Compound & Symmetry & Case & Method & Remark & Result \\
\hline
alpha-Al2O3 & R-3c, #167 & tellurium substituting for oxygen, μ_tot(q = +3) = 1 μB, μ_tot(q = +2) = 0 μB, q = +2 in a metastable atomic configuration & DD-r²SCAN & one charge is never the lowest (negative U); such values missed their lab check & vertical emission energy if radiative (electron capture at charge +3) 3.83 eV; vertical photoionization energy (electron release from charge +2) 7.11 eV; vertical emission energy if radiative (hole capture at charge +2) 3.04 eV; vertical photoionization energy (hole release from charge +3) 6.32 eV \\
the reaction Co(CH2CHCH2)(CO)3* → Co(CH2CHCH2)(CO)2* + CO* on Co/Si-terminated CoSi(100) precovered with 15.4 H per nm² & - & 1.56 nm² cell & optB88-vdW//rev-vdW-DF2 & the same calculation in rev-vdW-DF2 missed its lab check on clean surfaces' barriers; the clean surface's value is doubtful & energy of the transition state less that on the clean surface, both relative to the gas 1.21 eV \\
reaction Rh(MeCp)(chd)* → Rh(cyclo[CH2CHCHCHCHCH])(MeCp)* + H* on Rh(211) precovered with 1.7 (MeCp) per nm² & - & 1.78 nm² cell, chd: 1,3-cyclohexadiene & r²SCAN+rVV10//rev-vdW-DF2 & the same calculation in rev-vdW-DF2 missed its lab check on clean surfaces' barriers; an adsorbed state may be short-lived; the layer has a lower arrangement that the search missed; the barrier may be too high, as the path starts above the reactants' lowest state; the saddle has no imaginary mode on a rigid slab; DFT didn't follow the whole path; the slab's lower magnetic state isn't used & activation barrier from the adsorbed reactant 0.94 eV \\
thermal ALD of MoSi2 on Si-terminated hexagonal MoSi2(10-11) from Mo(N(CH3)2)4, then SiHCl3, then H2 & - & doses: 10 Pa for 2 s then 100 Pa for 10 s then 100 Pa for 10 s, with 5 s purges & a mean-field microkinetic model on r²SCAN+rVV10//rev-vdW-DF2 (worse than guessing on published processes) & this model missed its lab check; growth from the precursor alone may be false; the model has no sink for the precursor's carbon, so any that stays limits growth; saturation is unsure, as dense layers rebuild the surface; unlimited, CVD-like growth from an endless supply of gas, off the film's composition, with solid MoC favoured & net Mo growth per cycle (100 °C) 7.2 atoms/nm²; net Si growth per cycle (100 °C) 0.00 atoms/nm²; net Mo growth per cycle (400 °C) 120000 atoms/nm²; net Si growth per cycle (400 °C) 2.9 atoms/nm² \\